First-principles data

Calculations on Mo2Rh9Zn (space group P4/mmm) with r2SCAN yield a free-carrier plasma frequency of 4.91 eV, an rms band velocity at the Fermi level of 4.31 ×10⁵ m/s, a λ × ρ0 of 9.45 ×10⁻¹⁶ Ω m², an ωp,min of 3.82 eV, a max. plasma freq. of 5.37 eV and a ρ0λ along the best axis of 7.85 ×10⁻¹⁶ Ω m².
Calculations on trigonal CaMg2As2 (space group P-3m1) with r2SCAN yield a rigidity modulus of 40.6 GPa, a Young's modulus E of 97.7 GPa, a Poisson ratio (ν) of 0.20, a volumetric mass density of 3.40 g cm⁻³, a bulk modulus of 54.6 GPa and a universal anisotropy index A^U of 0.04. Measurements on CaMg2As2 (P-3m1) find a density of 3.4 g/cm³ (Al2CaSi2 type, X-ray density).
Calculations on orthorhombic Ba2SnGe3 (space group Fmmm) with r2SCAN yield a mean Ba Bader volume of 29.4 Å3, a mean Sn Bader volume of 35.9 Å3 and a mean Ge Bader volume of 30.0 Å3.
With r2SCAN, we obtain for LiGdYbS3 (space group C2/m) an electric field gradient Vzz at Li of -0.13 ×10²¹ V/m², an EFG asymmetry parameter η at the Li site of 0.55, a modulus of the lithium nuclear quadrupole coupling e²Qq/h of 0.128 MHz, a highest-frequency Li NQR line of 0.067 MHz, an electric field gradient Vzz at Gd of -1.34 ×10²¹ V/m² and an EFG asymmetry parameter η at the Gd site of 0.71.
With r2SCAN, we obtain for tetragonal HfNi5P (space group P4/mmm) a bulk modulus K of 198 GPa.
With r2SCAN, we obtain for rhombohedral YPd4Ga2Al (space group R-3m) a D(EF) of 0.38 per eV per atom.
Calculations on La3Mg2Zn (space group P4/mmm) with r2SCAN yield an average La Bader charge of 0.80 e, an average Mg Bader charge of -0.55 e and an average Zn Bader charge of -1.31 e.
Calculations on orthorhombic Sr2MgCu (space group Amm2) with r2SCAN yield an ε2 at 3 eV excluding the intraband (Drude) term of 3.4 and an ε2 at 5 eV excluding the intraband (Drude) term of 1.7.
Calculations on monoclinic PdPt2Ge4 (space group C2/m) with r2SCAN yield a nearest-neighbour spacing d(Ge–Ge) of 2.50 Å, a minimum platinum–germanium bond distance d_min of 2.50 Å and a minimum palladium–germanium bond distance d_min of 2.54 Å.
Calculations on RbNa2Cd2F7 (space group I4/mmm) with r2SCAN yield an E(VB) − E(VB−1) of 0.00 eV.
Calculations on hexagonal La6NiBi2 (space group P-62m) with r2SCAN+rVV10 yield a modulus of the bismuth nuclear quadrupole coupling e²Qq/h of 45.2 MHz and a highest-frequency Bi NQR line of 7.13 MHz.
Calculations on orthorhombic BaPdGe3 (space group Cmcm) with r2SCAN yield a R at λ = 450 nm of 52 %, a R at λ = 550 nm of 53 %, a R at λ = 633 nm of 54 % and a R at λ = 650 nm of 55 %.